Calculated properties

ordered Ti$_2$HfIr$_2$CoAl$_{1.5}$Ga$_{0.5}$ [Fmm2, #42] / OFR2 (remark: doubtful: it includes the strain energy of another functional's geometry) / ΔH$_{mix}$ relative to Ti$_2$HfIr$_2$CoAl$_2$ (P$\bar{4}$m2) and Ti$_2$HfIr$_2$CoGa$_2$ (P$\bar{4}$m2): 2.167 meV atom⁻¹